formula	symmetry	theory	absorption cross section per unit volume of a small sphere in water from 400 to 700 nm [μm²/μm³]	absorption cross section per unit volume of a small sphere in water from 700 to 1350 nm [μm²/μm³]
MoW	Imma	r2SCAN meta-GGA	9.5	5.1
Pt5AgP2	Immm	r2SCAN meta-GGA	16	5.1
AsAu5Sr6	Immm	r2SCAN meta-GGA	29	10
Ga3MgRh2	Cmmm	r2SCAN meta-GGA	29	7.7
LaIr2Zn2B	P4/mmm	r2SCAN meta-GGA	13	6.5
SrPtAuSn2	P4/nmm	r2SCAN meta-GGA	27	6.0
Ga3Sc4Sn	Pmm2	r2SCAN meta-GGA	18	7.4
B2Ir3Pu	P6/mmm	r2SCAN meta-GGA	12	4.5
Ca2Ir3RuSi4	P-4m2	r2SCAN meta-GGA	19	6.2
Ge4Ni2SnY4	C2/m	r2SCAN meta-GGA	14	5.1
CoZr2	Cmcm	r2SCAN meta-GGA	12	4.3
AuGa2Nb3	Cmmm	r2SCAN meta-GGA	12	5.5
IrNi2Sr	Pmmn	r2SCAN meta-GGA	14	3.8
LaScNi2	Amm2	r2SCAN meta-GGA	15	5.9
L12-ordered CoPt3	-	r2SCAN meta-GGA	11	3.3
CuGaGeTi	P4/nmm	r2SCAN meta-GGA	13	6.5